Computed values

| formula | symmetry | case | functional | remark | result |
|---|---|---|---|---|---|
| InGaZnO4 (amorphous, surface OH: 6.9 nm⁻²) | - | band of the In-O stretch of OH bonded to Al and In (mixed with the bend of OH bonded to Al and In; the lower in wavenumber of 2 such; one mode per cell) at the reacting site before the step O-H* + O-AlMe2* → (O)2AlMe* + CH4 (earlier: AlMe3 monomer binds at O-H and loses Me as CH4), computational cell 1.2 nm² in area | DFT (PBEsol) | not checked against measurements; one small patch, and a learned potential made the glass; less sure, as it couples to atoms that were held; rough, from few k-points | absolute IR intensity A per cell (E ∥ surface, both directions summed) 65 km/mol |
| GeS2 (amorphous) | - | reaction S-S + NH3 → S-NH2 + H-S of one molecule with one S-S bond, at one 2.06 Å bond picked as typical, with the attacked S bonded to 2 S, and the leaving S to 1 S and 1 Ge at an angle of 96° to the bond | PBE0-D3(BJ) on r2SCAN+rVV10 geometries | a learned potential made the glass | computed zone-centre energy gap of the cell prior to the molecule's arrival 3.29 eV; computed Γ-point band gap of the supercell in the pre-reaction complex 3.17 eV; computed band gap Eg at Γ for the transition structure 3.25 eV; computed HOMO–LUMO gap of the product cell at Γ 3.28 eV |
| (111) BaF2 | - | reaction Ba(C2H5)2* → Ba vacancy + Ba(C2H5)2(g) at a top Ba atom (originally bonded to 7 F), periodic surface cell, 1.48 nm² in area | r2SCAN+rVV10 | not checked against measurements | desorption energy of the volatile etch product 5.32 eV |
| hydroxylated α-cristobalite SiO2(101) (single silanols, 4.9 OH/nm²) | - | band of the Si-O stretch of OH bonded to Si (mixed with the bend of OH bonded to Si; motion of the slab's own bonds; the lower in wavenumber of 2 such; 2 modes per cell) at the reacting site before the step O-SiMe3* + SiH2Cl2 → O-SiH2Cl* + SiMe3Cl (earlier: SiMe3(NMe2) binds at O-H and loses NMe2 as HNMe2), computational cell 1.6 nm² in area | rev-vdW-DF2 | not checked against measurements | surface-normal component of the infrared intensity per cell 180 km/mol |
| acetylacetonate release Zn(C2H5)(acac)* → Zn(C2H5)* + acac* on cobalt (0001) | - | acac: acetylacetonate | rev-vdW-DF2 | this method missed its lab check; a bond is so stretched that an adsorbate may be little more than its pieces; the path may not begin at the reactant's pose; no saddle, as the path falls straight to the products; the top lies below the separated reactants or products | activation energy along the proposed path, from the adsorbed reactant -0.05 eV |
| AlN(10-10), with one F on each top Al and one H on each top N | - | recoil ejection of H from the surface, kick along the outward normal to the H atom, which has 1 H-N bond to the surface and lies 0.64 Å below the highest atom, 0.93 nm² cell at 0 K, one trajectory after a recoil of 5.507 eV | r2SCAN molecular dynamics | - | highest force resisting the escape of H from the surface 5.01 eV/Å; vertical rise Δz of H at maximum force 0.44 angstrom; angle between the flight direction and the surface normal as the H comes clear 21 degrees; lateral translational energy of H upon detachment from the surface 0.03 eV; instantaneous kinetic energy of the substrate atoms as the H breaks clear 0.17 eV; maximum substrate atom displacement at the moment of H escape 0.06 angstrom |
| the reaction TiBr4* → TiBr3* + Br* on Si-terminated C54-TiSi2(111) precovered with 8.8 CH3 per nm² | - | 1.36 nm² cell | optB88-vdW//rev-vdW-DF2 | the same calculation in rev-vdW-DF2 missed its lab check on clean surfaces' barriers; the surface itself rearranges; the layer rearranges into a higher form than its reference, and a lower one may exist; may include a further rebuilding of the surface | transition-state energy relative to the adsorbed reactant 1.56 eV; transition-state energy referenced to the vapour-phase reactant 0.88 eV |
| the aqueous oxidation of the Ge-H bond of Ge(SiH3)3-H (a cluster model of SiGe) by ClO⁻ | - | 3 further explicit waters, etchant at 1 mol/L, one-step oxidation | PBE0-D3(BJ)/SMD//B3LYP-D4 | this method missed its lab check; the change with temperature is unreliable; B3LYP-D4 and ωB97M-V disagree, so the saddle may be misplaced; only the oxidant's O transfer was searched, and its Cl transfer may be much faster; ωB97M-V's barriers for Ge and SiGe are far above those from measured etch rates | log10 of the per-bond transition state theory rate in s⁻¹ at 80 °C in 1 M etchant -1.4 |
| indium zinc oxide (amorphous, 2 In per 1 Zn) | - | O atom (bonded to 2 In and 1 Zn; 3.17 Å from the defect) at interstitial H (charge -1; as H on metal; nearest metals In at 1.8 Å, In at 1.9 Å, In at 3.0 Å, In at 3.4 Å and Zn at 3.7 Å) | LAK on r2SCAN geometries | such values missed their lab check; a learned potential made the glass; usually not the lowest form at this charge; includes a lasting rearrangement of the glass | electric quadrupole coupling constant C_Q of the O-17 nucleus 4.15 MHz |
| ferroelectric Pca2_1 ZrO2(001) film sandwiched between Ti-terminated TiC(111) electrodes under short-circuit conditions | - | 8-cation-layer film, NaCl-type TiC coherently strained to it, single domain, atomically abrupt interfaces, cubic fluorite as the polarization reference | PBEsol with a finer k-mesh on r2SCAN+rVV10 geometries | the same calculation in HSE06 missed its lab check; the film became distorted at an interface | conduction-band offset from the electrode Fermi level (P away from the interface) 0.45 eV; electron injection barrier at the electrode to which the polarization points 0.35 eV; hole barrier height for polarization directed away from the interface 3.38 eV; φBp at the interface where P points from the film into the electrode 3.49 eV |
| gallium zinc oxide (amorphous, 1 Ga per 2 Zn) | - | O atom (bonded to 4 Zn; 3.66 Å from the defect) at an O vacancy holding two H (charge +2; as one H on metal and a hydroxyl; the missing O was bonded to 1 Ga and 3 Zn; nearest metals Zn at 1.7 Å, Zn at 2.0 Å, Zn at 2.9 Å, Ga at 3.0 Å and Zn at 3.1 Å) | LAK on r2SCAN geometries | such values missed their lab check; a learned potential made the glass; includes a lasting rearrangement of the glass; the sign means little, as η is near 1 | electric quadrupole coupling constant C_Q of the O-17 nucleus -2.06 MHz |
| an SnS-type monolayer of PbSnTe2 (Sn and Te above, Pb and Te below) | - | uniform polarization reversal at fixed lattice, s is the path length over all atoms | r2SCAN+rVV10 | not checked against measurements | metal off-centering along the armchair direction at s = 0.05 Å 0.13 angstrom; metal off-centering along the armchair direction at s = 0.1 Å 0.09 angstrom; metal off-centering along the armchair direction at s = 0.16 Å 0.06 angstrom; metal off-centering along the armchair direction at s = 0.23 Å 0.00 angstrom; metal off-centering along the armchair direction at s = 0.27 Å -0.04 angstrom; metal off-centering along the armchair direction at s = 0.31 Å -0.07 angstrom |
| HfZrO4 | No. 7 | pair made of an Al substitutional on Zr and a F substitutional on O, polar orthorhombic phase, Hf and Zr in alternate (001) planes, charge +1, spin 1/2, on the O site with 2 Hf and 1 Zr at a mean 2.11 Å, about C1 symmetry, nucleus: Hf with 7 O at 2.05 to 2.29 Å, 3.64 Å from the atom with the most spin | r2SCAN on HSE06 geometries | a lower, rearranged state exists; the isotropic part lacks core polarization | Hf-177 isotropic HFCC -4.88 MHz; dipolar ¹⁷⁷Hf hyperfine coupling constant T (A∥ = a_iso + 2T) 0.33 MHz |
| bare β-Ga2O3 (010) surface | - | O atom (bonded to C; O-C 1.13 Å) of intact adsorbed Mo(CO)6, adsorbed at a surface density of 0.73 × 10¹⁴ per cm² | r2SCAN ΔSCF on r2SCAN+rVV10 geometries | not checked against measurements; the surface is metastable, as it has a lower form | initial-state part of the O 1s shift (relative to O bonded to C in gaseous hexacarbonylmolybdenum) 1.56 eV |
| RhAl | No. 221 | Ag solute, rich limits from the elemental reference phases or the onset of spontaneous vacancy formation, neglecting secondary compound phases | optB86b-vdW on r2SCAN geometries | the same calculation in r2SCAN missed its lab check; this route is in doubt | Q (V_Rh mechanism, equilibrium, Rh-rich, from the most stable site) 7.29 eV; equilibrium Ea for Rh-vacancy-assisted diffusion from the ground-state site, Al-rich 3.11 eV |
| aqueous equilibrium [Hg(C2O4)(H2O)3] + C2O4²⁻ ⇌ [Hg(C2O4)2(H2O)3]²⁻ | - | ligand, in any protonation state: oxalate | PBE0-D3(BJ)/SMD//B3LYP-D4 with 12 explicit outer waters | the same calculation in ωB97M-V/SMD missed its lab check; the method's mean absolute error on like measurements is 3.3 log units | log K for binding at 25 °C 2.1 |
| 4H-SiC | P63mc | O on C's site next to Sc on Si's site, on the hexagonal site of C and the quasi-cubic site of Si, net spin 0 μB at charge +1 and 1 μB at charge 0 | r2SCAN + one-dimensional multiphonon theory with HSE06 coupling | from an extrapolated curve; near or past the s-wave limit, so it only shows fast capture; such values missed their lab check badly, and real capture can be far faster | electron capture cross-section σn at room temperature via direct multiphonon emission, defect charge q = +1 before capture 5.8e-14 cm² |
| alpha-Al2O3 | - | pair made of an Y substitutional on Al and a H interstitial, charge 0, spin 1/2, about C1 symmetry, nucleus: Al with 6 O at 1.87 to 1.97 Å and 1 H at 1.91 Å, 1.91 Å from the atom with the most spin | HSE06 hybrid DFT | this charge is never the stable one; the isotropic part lacks core polarization | aluminum-27 A-tensor principal value closest to zero -22.1 MHz; intermediate-magnitude principal value of the ²⁷Al hyperfine tensor -31.8 MHz; principal ²⁷Al hyperfine coupling of largest magnitude -31.9 MHz |
| layered hexagonal (held flat) Al0.67Sc0.33N with As on 8.33% of the anion sites | - | stress-free, one quasi-random Al32Sc16N44As4 cell | DFT-LDA | not checked against measurements | energy difference from the wurtzite phase, E − E_wurtzite 156.2 meV per formula unit |
| zircon-type HfSiO4 | - | Bi substitutional on Hf, charge 0, spin 1/2, about D2d symmetry, nucleus: Si with 4 O at 1.62 to 1.63 Å, 3.03 Å from the atom with the most spin, mean of 2 alike | PBEsol on HSE06 geometries | the isotropic part lacks core polarization | isotropic ²⁹Si hyperfine parameter A_iso 3.35 MHz; ²⁹Si dipolar hyperfine coupling T (A∥ = a_iso + 2T) -0.49 MHz |
| clean Cu2O(111) surface | - | reaction CuCl(PMe3)* + H* (on O) → Cu vacancy holding 1 H + CuCl(PMe3)(g) at a top Cu atom (originally bonded to 1 O), periodic surface cell, 1.24 nm² in area | RPBE//r2SCAN+rVV10 | not checked against measurements; a state may be metastable; its electronic state is in doubt | desorption energy of the volatile etch product 1.16 eV |
| a bilayer of GaSe-type GaInS2 (S-In-Ga-S from the bottom) on PtSe2 in AbC BccB stacking | - | sites lettered from the bottom, anions in capitals, strained to a common lattice | HSE06-D3(BJ) on r2SCAN+rVV10 geometries | not checked against measurements | potential step (top vacuum minus bottom vacuum) 448.4 mV |
| diamond cubic Si | Fd-3m | N on Si's site next to interstitial C, net spin 1 μB at charge 0 and 0 μB at charge -1 | r2SCAN meta-GGA | this method missed its lab check | acceptor level (0/1-) above Ev 0.72 eV; acceptor level (0/1-) below Ec 0.06 eV |
| Si dangling bond (backed by two Si and one Ge) with added H near the interface of nitrided SiO2 on Si0.75Ge0.25(110) strained to Si | - | depth in Si0.75Ge0.25 = 0.7 Å, relative to interface 1 | r2SCAN meta-GGA | one site in one model; a lower structure may be missing; the same calculation in HSE06 missed its lab check | defect passivation energy with a reservoir of H2 molecules and a mid-gap Fermi level in Si0.75Ge0.25 (negative for an exothermic reaction) -1.10 eV |